Q: What does r²SCAN+rVV10 give for Ba₂ThS₆ (P4₂/nmc, no. 137)?
A: The mean Bader atomic volume of barium is 26.7 Å^3, the mean Bader atomic volume of thorium is 19.4 Å^3 and the mean Bader atomic volume of sulfur is 28.2 Å^3.

Q: What does r²SCAN give for Sr2HgO2Br2 (C2/m)?
A: The magnitude of e²qQ/h at the O site is 7.74 MHz, the highest O NQR frequency is 2.32 MHz, the EFG tensor eigenvalue V_zz for Br is -1.50 ×10²¹ V/m², the electric field gradient asymmetry η at the bromine nucleus is 0.68, the magnitude of e²qQ/h at the Br site is 11.2 MHz and the highest Br NQR frequency is 6.03 MHz.

Task: estimate the r²SCAN result for HfRh₃Zn₂ (P3̄m1, no. 164).
Answer: average interband contribution to Im(ε) in the 800–2500 nm range 29

Q: What does r²SCAN give for ScMgAu₄Al₂ (R3̄m, no. 166)?
A: The unscreened intraband plasma energy is 5.96 eV, the minimum unscreened plasma energy over polarizations is 5.73 eV, the position of the lowest plasmon resonance is 12.38 eV, the Q_LSP (−ε′/ε″) at 633 nm is 0.79, the solar-weighted absorptance of an optically thick sample is 29 % and the T_vis of a 10 nm film is 27 %.

Task: estimate the r²SCAN result for RbAlSiO4 (Pna21).
Answer: single-crystal elastic constant C44 46.0 GPa, single-crystal elastic constant C55 21.7 GPa and single-crystal elastic constant C66 38.7 GPa

Q: What does r²SCAN+rVV10 give for C₁₀H₁₄Cd₂Cl₄CuN₄O₈ (P1̄, no. 2)?
A: The B_0 is 22 GPa.

Q: What does r²SCAN give for Zr₃Co₂Zn₉ (Immm, no. 71)?
A: The EFG tensor eigenvalue V_zz for Co is -2.21 ×10²¹ V/m², the electric field gradient asymmetry η at the cobalt nucleus is 0.95, the magnitude of e²qQ/h at the Co site is 22.5 MHz and the highest Co NQR frequency is 4.35 MHz.

Q: What does r²SCAN+rVV10 give for Ba₄Sb₂SiSe₁₁ (Cmc2₁, no. 36)?
A: The shortest Si–Se distance is 2.25 Å, the shortest Se–Se distance is 2.38 Å, the shortest Sb–Se distance is 2.55 Å and the shortest Ba–Se distance is 3.31 Å.

Task: estimate the r²SCAN+rVV10 result for AcPS (Pnma, no. 62).
Answer: avg. Bader charge (Ac) 1.98 e, avg. Bader charge (P) -0.61 e and avg. Bader charge (S) -1.37 e

Q: What does r²SCAN+rVV10 give for CsPaTe₂ (R3̄m, no. 166)?
A: The magnetic moment per atom is 0.00 μB/atom.

Task: estimate the r²SCAN result for Zn₂GeSe₄ (I4̄, no. 82).
Answer: single-crystal elastic constant C16 2.2 GPa

Q: What does r²SCAN give for Y₄SiSeS₂ (P2/m, no. 10)?
A: The avg. Bader charge (Y) is 1.75 e, the avg. Bader charge (Si) is -2.17 e, the avg. Bader charge (Se) is -1.55 e and the avg. Bader charge (S) is -1.63 e.

Task: estimate the r²SCAN+rVV10 result for La₂H₂I₃Cl (P3m1, no. 156).
Answer: calculated band gap 3.46 eV

Q: What does r²SCAN give for ordered LiHg₀.₂Cd₀.₈ (P4/mmm, no. 123)?
A: The avg. Bader charge (Li) is 0.85 e, the avg. Bader charge (Hg) is -1.00 e and the avg. Bader charge (Cd) is -0.81 e.

Task: estimate the r²SCAN result for Ti₄MnRu₃ (P4/mmm, no. 123).
Answer: Im ε_inter at ħω = 3 eV 28 and Im ε_inter at ħω = 5 eV 14

Task: estimate the r²SCAN result for CaLa2In2 (P4/mbm).
Answer: J_s 0.073 T and P(E_F) -1 %